Relaxed structures from a DFT study of interstitial C at the metastable form of the Σ5 (310)[001] symmetric tilt grain boundary in θ-CuAl2

They can include metastable forms and reference structures, such as a clean host or a free molecule. Learned potentials proposed many of the starting structures, and made any amorphous part.

A slab (112 Al, 1 C and 56 Cu atoms), relaxed in r2SCAN with the first 24 atoms held:
169
Lattice="9.5995 0 0 -2.3999 9.4891 0 0 0 39.15" pbc="T T F"
Al 1.202 6.825 18.48
Al 6.001 6.825 18.48
Al 1.202 3.579 18.765
Al 6.001 3.579 18.765
Cu 0.028 1.049 19.015
Cu 2.376 1.049 19.015
Cu 4.827 1.049 19.015
Cu 7.175 1.049 19.015
Al -1.198 5.928 19.406
Al 3.602 5.928 19.406
Al 3.602 2.924 19.927
Al 8.401 2.924 19.927
Al -1.198 8.62 20.423
Al 3.602 8.62 20.423
Al 1.202 2.212 21.069
Al 6.001 2.212 21.069
Al 3.602 0.432 21.234
Al 8.401 0.432 21.234
Cu 0.023 4.559 21.152
Cu 2.381 4.559 21.152
Cu 4.822 4.559 21.152
Cu 7.181 4.559 21.152
Al 1.202 6.794 21.172
Al 6.001 6.794 21.172
Al -1.209 6.894 6.511
Al 3.59 6.896 6.513
Al 1.19 7.23 7.51
Al 5.99 7.229 7.51
Cu -0.009 5.013 7.654
Cu 2.391 5.014 7.651
Cu 4.79 5.014 7.654
Cu 7.191 5.013 7.651
Al 1.192 2.911 8.123
Al 5.991 2.911 8.122
Al -1.195 8.996 8.1
Al 3.605 8.997 8.101
Al 3.592 3.432 9.232
Al 8.391 3.432 9.231
Al -1.208 6.538 9.285
Al 3.591 6.538 9.285
Cu -0.002 1.213 9.484
Cu 2.392 1.216 9.486
Cu 4.797 1.213 9.485
Cu 7.192 1.216 9.486
Al 1.194 8.52 9.841
Al 5.994 8.52 9.841
Al 1.194 5.283 9.906
Al 5.994 5.284 9.905
Al 1.193 2.846 11.063
Al 5.992 2.846 11.063
Al -1.208 9.162 11.143
Al 3.592 9.162 11.144
Cu -0.006 6.917 11.446
Cu 2.394 6.917 11.449
Cu 4.793 6.917 11.446
Cu 7.194 6.917 11.447
Al 3.596 4.65 11.648
Al 8.396 4.651 11.649
Al 3.596 1.508 11.717
Al 8.396 1.508 11.716
Al 1.195 8.572 12.939
Al 5.994 8.572 12.938
Al 1.191 5.341 13.038
Al 5.991 5.34 13.036
Cu -0.005 3.111 13.312
Cu 2.39 3.114 13.31
Cu 4.795 3.111 13.313
Cu 7.19 3.113 13.309
Al 1.195 0.871 13.552
Al 5.995 0.871 13.554
Al -1.201 7.138 13.665
Al 3.599 7.138 13.666
Al 3.59 1.517 14.884
Al 8.389 1.516 14.883
Al 3.595 4.732 14.898
Al 8.395 4.733 14.898
Cu -0.009 8.788 15.168
Cu 2.403 8.787 15.168
Cu 4.791 8.788 15.166
Cu 7.203 8.787 15.165
Al 6 6.546 15.449
Al 1.199 6.546 15.451
Al 1.199 3.381 15.562
Al 6 3.38 15.561
Al 1.2 0.954 16.745
Al 6.001 0.955 16.745
Al -1.202 7.305 16.877
Al 3.599 7.305 16.875
Cu -0.005 5.03 17.147
Cu 4.795 5.03 17.146
Cu 7.207 5.032 17.149
Al 3.604 2.715 17.242
Al 8.405 2.716 17.241
Cu 2.409 5.032 17.151
Al 1.201 9.152 17.331
Al 6 9.153 17.329
Al 3.6 2.857 22.69
Al 8.403 2.852 22.69
Al -1.196 6.106 22.693
Al 3.604 6.099 22.704
Cu 0.002 8.32 22.793
Cu 2.404 8.319 22.791
Cu 4.802 8.316 22.803
Cu 7.201 8.321 22.797
Al 1.2 0.984 23.334
Al 6.004 0.984 23.334
Al 1.201 4.264 23.368
Al 5.995 4.255 23.368
Al 1.204 6.731 24.445
Al 6.001 6.716 24.443
Al 3.606 0.33 24.533
Al 8.403 0.331 24.547
Cu -0.001 2.593 24.876
Cu 2.403 2.59 24.879
Cu 4.796 2.59 24.88
Cu 7.201 2.585 24.884
Al -1.205 4.849 25.09
Al 3.604 4.848 25.101
Al 3.603 8.05 25.099
Al -1.201 8.056 25.098
Al 1.191 0.943 26.408
Al 5.997 0.932 26.41
Al 1.202 4.201 26.446
Al 6.002 4.174 26.473
Cu 0.006 6.439 26.688
Cu 2.412 6.435 26.7
Cu 4.803 6.426 26.711
Cu 7.199 6.421 26.68
Al 1.207 8.671 26.97
Al 5.988 8.657 26.981
Al 3.598 2.317 27.107
Al 8.388 2.298 27.104
Al -1.193 4.764 28.196
Al 3.609 4.771 28.251
Al -1.198 7.999 28.277
Al 3.594 7.93 28.404
Cu 2.377 0.717 28.65
Cu 4.791 0.674 28.634
Cu 0.001 0.693 28.678
Cu 7.194 0.664 28.68
Al 1.213 2.95 28.801
Al 5.999 2.906 28.866
Al 1.236 6.132 28.921
Al 6.013 6.063 28.928
Al 6.024 8.466 30.14
Al 8.452 2.236 30.243
Al 3.625 2.26 30.239
Al 1.105 8.567 30.163
Cu 0.012 4.525 30.385
Cu 4.804 4.44 30.49
Cu 7.234 4.433 30.475
Cu 2.403 4.456 30.461
Al -1.221 6.73 30.582
Al 3.575 6.638 30.797
Al 5.939 0.318 30.91
Al 1.05 0.461 31.101
C -0.046 1.984 32.014
Al 5.947 2.797 31.982
Al 1.21 5.971 32.033
Al 5.952 5.997 31.968
Al 1.726 2.907 32.207
Cu 2.339 8.159 32.318
Cu 4.754 8.156 32.333
Cu -0.051 8.147 32.38
Cu 7.137 8.087 32.42
Al 3.579 0.843 32.593
Al 8.473 3.607 32.616
Al 8.131 0.811 32.743
Al -1.207 6.125 33.286

A slab (112 Al and 56 Cu atoms), relaxed in r2SCAN with the first 24 atoms held:
168
Lattice="9.5995 0 0 -2.3999 9.4891 0 0 0 39.15" pbc="T T F"
Al 1.202 6.825 18.48
Al 6.001 6.825 18.48
Al 1.202 3.579 18.765
Al 6.001 3.579 18.765
Cu 0.028 1.049 19.015
Cu 2.376 1.049 19.015
Cu 4.827 1.049 19.015
Cu 7.175 1.049 19.015
Al -1.198 5.928 19.406
Al 3.602 5.928 19.406
Al 3.602 2.924 19.927
Al 8.401 2.924 19.927
Al -1.198 8.62 20.423
Al 3.602 8.62 20.423
Al 1.202 2.212 21.069
Al 6.001 2.212 21.069
Al 3.602 0.432 21.234
Al 8.401 0.432 21.234
Cu 0.023 4.559 21.152
Cu 2.381 4.559 21.152
Cu 4.822 4.559 21.152
Cu 7.181 4.559 21.152
Al 1.202 6.794 21.172
Al 6.001 6.794 21.172
Al -1.21 6.899 6.513
Al 3.59 6.899 6.513
Al 1.189 7.233 7.51
Al 5.989 7.234 7.511
Cu -0.009 5.017 7.654
Cu 2.39 5.017 7.651
Cu 4.79 5.017 7.654
Cu 7.19 5.017 7.651
Al 1.19 2.913 8.121
Al 5.99 2.914 8.123
Al -1.199 9 8.1
Al 3.601 9 8.101
Al 3.59 3.435 9.231
Al 8.39 3.435 9.23
Al -1.208 6.541 9.285
Al 3.591 6.541 9.286
Cu -0.004 1.216 9.484
Cu 2.391 1.219 9.486
Cu 4.796 1.216 9.485
Cu 7.19 1.219 9.485
Al 1.193 8.523 9.841
Al 5.993 8.523 9.842
Al 1.194 5.285 9.906
Al 5.994 5.286 9.906
Al 1.192 2.849 11.063
Al 5.992 2.849 11.063
Al -1.209 9.165 11.143
Al 3.591 9.165 11.144
Cu -0.007 6.92 11.446
Cu 2.394 6.919 11.449
Cu 4.793 6.92 11.447
Cu 7.194 6.919 11.448
Al 3.596 4.652 11.648
Al 8.395 4.652 11.647
Al 3.595 1.51 11.716
Al 8.394 1.511 11.715
Al 1.195 8.575 12.939
Al 5.994 8.575 12.938
Al 1.191 5.343 13.038
Al 5.991 5.343 13.037
Cu -0.005 3.114 13.312
Cu 2.389 3.115 13.311
Cu 4.794 3.114 13.312
Cu 7.189 3.115 13.309
Al 1.194 0.873 13.552
Al 5.994 0.874 13.553
Al -1.202 7.141 13.665
Al 3.599 7.141 13.666
Al 3.591 1.518 14.884
Al 8.389 1.519 14.884
Al 3.595 4.735 14.898
Al 8.395 4.735 14.898
Cu -0.009 8.789 15.168
Cu 2.403 8.789 15.167
Cu 4.791 8.79 15.168
Cu 7.203 8.789 15.165
Al 6 6.548 15.45
Al 1.2 6.547 15.45
Al 1.199 3.382 15.562
Al 5.999 3.381 15.56
Al 1.2 0.955 16.745
Al 6 0.957 16.744
Al -1.202 7.304 16.874
Al 3.599 7.307 16.875
Cu -0.005 5.032 17.147
Cu 4.795 5.031 17.147
Cu 7.208 5.032 17.149
Al 3.604 2.717 17.242
Al 8.406 2.718 17.242
Cu 2.409 5.032 17.152
Al 1.201 9.153 17.33
Al 6.001 9.153 17.33
Al 3.602 2.856 22.691
Al 8.403 2.854 22.688
Al -1.197 6.103 22.698
Al 3.604 6.098 22.705
Cu 0.002 8.318 22.794
Cu 2.403 8.316 22.796
Cu 4.802 8.315 22.797
Cu 7.202 8.318 22.791
Al 1.201 0.984 23.334
Al 5.999 0.982 23.331
Al 1.199 4.268 23.368
Al 5.998 4.256 23.367
Al 6.004 6.715 24.445
Al 3.601 0.331 24.532
Al 8.402 0.331 24.532
Al 1.204 6.724 24.454
Cu 0 2.595 24.878
Cu 2.402 2.599 24.882
Cu 4.799 2.588 24.881
Cu 7.203 2.587 24.875
Al -1.202 4.844 25.096
Al 3.601 4.846 25.111
Al -1.2 8.037 25.094
Al 3.602 8.034 25.096
Al 1.208 0.933 26.376
Al 6.005 0.927 26.383
Al 1.198 4.177 26.49
Al 6.007 4.164 26.489
Cu 0.006 6.419 26.703
Cu 2.407 6.426 26.718
Cu 4.801 6.414 26.706
Cu 7.201 6.408 26.69
Al 5.988 8.642 26.953
Al 1.216 8.657 26.96
Al 3.611 2.339 27.107
Al 8.396 2.335 27.099
Al -1.189 4.77 28.259
Al 3.611 4.778 28.281
Al -1.193 7.994 28.278
Al 3.607 7.931 28.4
Cu 0.004 0.698 28.592
Cu 2.406 0.71 28.609
Cu 4.809 0.688 28.623
Cu 7.202 0.677 28.612
Al 1.206 2.936 28.882
Al 6.014 2.929 28.894
Al 6.013 6.097 28.936
Al 1.201 6.104 28.951
Al 6.022 8.524 30.12
Al 1.18 8.565 30.148
Al 8.415 2.229 30.217
Al 3.616 2.297 30.224
Cu 0.002 4.462 30.532
Cu 2.41 4.479 30.51
Cu 4.812 4.484 30.512
Cu 7.231 4.476 30.533
Al -1.201 6.765 30.582
Al 1.173 0.317 30.85
Al 3.608 6.685 30.816
Al 6.01 0.36 30.863
Al 5.958 2.78 31.947
Al 1.216 6.103 31.943
Al 5.991 6.122 31.937
Al 1.288 2.741 31.951
Cu 2.397 8.252 32.339
Cu 4.808 8.276 32.34
Cu 0 8.188 32.39
Cu 7.191 8.216 32.403
Al 3.542 0.903 32.531
Al 8.425 0.947 32.598
Al 8.427 3.649 32.782
Al -1.21 6.218 33.296

A slab (112 Al and 56 Cu atoms), relaxed in r2SCAN with the first 24 atoms held:
168
Lattice="9.5995 0 0 -2.3999 9.4891 0 0 0 39.15" pbc="T T F"
Al 1.202 6.825 18.48
Al 6.001 6.825 18.48
Al 1.202 3.579 18.765
Al 6.001 3.579 18.765
Cu 0.028 1.049 19.015
Cu 2.376 1.049 19.015
Cu 4.827 1.049 19.015
Cu 7.175 1.049 19.015
Al -1.198 5.928 19.406
Al 3.602 5.928 19.406
Al 3.602 2.924 19.927
Al 8.401 2.924 19.927
Al -1.198 8.62 20.423
Al 3.602 8.62 20.423
Al 1.202 2.212 21.069
Al 6.001 2.212 21.069
Al 3.602 0.432 21.234
Al 8.401 0.432 21.234
Cu 0.023 4.559 21.152
Cu 2.381 4.559 21.152
Cu 4.822 4.559 21.152
Cu 7.181 4.559 21.152
Al 1.202 6.794 21.172
Al 6.001 6.794 21.172
Al -1.213 6.897 6.513
Al 3.586 6.897 6.513
Al 1.186 7.232 7.511
Al 5.986 7.232 7.511
Cu -0.013 5.016 7.655
Cu 2.387 5.016 7.651
Cu 4.787 5.016 7.655
Cu 7.187 5.016 7.651
Al 1.187 2.913 8.122
Al 5.987 2.913 8.122
Al -1.202 8.999 8.101
Al 3.598 8.999 8.101
Al 3.587 3.434 9.231
Al 8.387 3.434 9.231
Al -1.212 6.539 9.286
Al 3.588 6.539 9.286
Cu -0.007 1.215 9.485
Cu 2.388 1.218 9.485
Cu 4.792 1.215 9.485
Cu 7.187 1.218 9.485
Al 1.19 8.522 9.841
Al 5.99 8.522 9.841
Al 1.19 5.284 9.906
Al 5.99 5.284 9.906
Al 1.188 2.847 11.063
Al 5.988 2.847 11.063
Al -1.212 9.164 11.143
Al 3.587 9.164 11.143
Cu -0.01 6.919 11.446
Cu 2.39 6.918 11.448
Cu 4.79 6.919 11.446
Cu 7.19 6.918 11.448
Al 3.593 4.651 11.648
Al 8.392 4.651 11.648
Al 3.591 1.509 11.716
Al 8.391 1.509 11.716
Al 1.192 8.574 12.939
Al 5.991 8.574 12.939
Al 1.188 5.341 13.037
Al 5.987 5.341 13.037
Cu -0.008 3.112 13.313
Cu 2.387 3.114 13.309
Cu 4.792 3.112 13.312
Cu 7.186 3.114 13.309
Al 1.192 0.871 13.552
Al 5.992 0.871 13.552
Al -1.205 7.141 13.666
Al 3.595 7.141 13.666
Al 3.587 1.518 14.885
Al 8.387 1.519 14.885
Al 3.594 4.733 14.897
Al 8.393 4.733 14.897
Cu -0.011 8.789 15.168
Cu 2.401 8.789 15.166
Cu 4.789 8.789 15.168
Cu 7.201 8.789 15.166
Al 1.199 6.547 15.449
Al 5.999 6.547 15.449
Al 1.198 3.38 15.56
Al 5.998 3.381 15.56
Al 1.2 0.956 16.745
Al 6 0.956 16.745
Al -1.204 7.305 16.875
Al 3.596 7.305 16.875
Cu -0.005 5.031 17.146
Cu 2.407 5.032 17.148
Cu 4.794 5.032 17.146
Cu 7.207 5.032 17.148
Al 3.605 2.717 17.242
Al 8.405 2.717 17.242
Al 1.2 9.153 17.33
Al 6 9.153 17.33
Al 3.605 2.856 22.685
Al 8.405 2.856 22.685
Al -1.195 6.096 22.709
Al 3.605 6.096 22.71
Cu 0.004 8.314 22.8
Cu 2.404 8.314 22.799
Cu 4.804 8.314 22.8
Cu 7.204 8.314 22.799
Al 1.205 0.98 23.332
Al 6.004 0.98 23.332
Al 1.202 4.268 23.367
Al 6.002 4.268 23.367
Al 3.606 0.33 24.542
Al 8.406 0.329 24.542
Al 1.208 6.722 24.466
Al 6.008 6.721 24.465
Cu 0.006 2.593 24.871
Cu 2.408 2.596 24.871
Cu 4.806 2.594 24.871
Cu 7.207 2.596 24.871
Al -1.193 4.851 25.118
Al 3.606 4.851 25.118
Al -1.193 8.04 25.106
Al 3.607 8.04 25.106
Al 1.215 0.939 26.385
Al 6.014 0.94 26.385
Al 1.208 4.173 26.489
Al 6.008 4.173 26.489
Cu 0.01 6.424 26.724
Cu 2.411 6.424 26.728
Cu 4.81 6.423 26.723
Cu 7.211 6.424 26.727
Al 1.21 8.656 26.971
Al 6.01 8.655 26.97
Al 3.613 2.336 27.085
Al 8.412 2.336 27.086
Al -1.186 4.764 28.263
Al 3.615 4.763 28.262
Al -1.184 7.959 28.382
Al 3.618 7.96 28.379
Cu 0.019 0.704 28.609
Cu 2.412 0.705 28.61
Cu 4.819 0.704 28.61
Cu 7.213 0.704 28.61
Al 1.212 2.943 28.88
Al 6.012 2.941 28.881
Al 1.211 6.118 28.971
Al 6.01 6.118 28.97
Al 1.219 8.569 30.134
Al 6.019 8.568 30.133
Al 3.614 2.264 30.178
Al 8.414 2.26 30.181
Cu 0.009 4.488 30.513
Cu 2.42 4.49 30.513
Cu 4.809 4.489 30.514
Cu 7.219 4.488 30.512
Al -1.187 6.719 30.806
Al 3.615 6.722 30.797
Al 1.216 0.363 30.87
Al 6.016 0.361 30.869
Al 1.218 2.79 32.01
Al 6.018 2.787 32.01
Al 1.216 6.119 31.968
Al 6.014 6.117 31.97
Cu 0.027 8.256 32.361
Cu 2.406 8.253 32.361
Cu 4.826 8.253 32.358
Cu 7.204 8.254 32.361
Al 3.62 0.936 32.567
Al 8.415 0.936 32.569
Al 3.618 3.657 32.632
Al 8.417 3.659 32.63
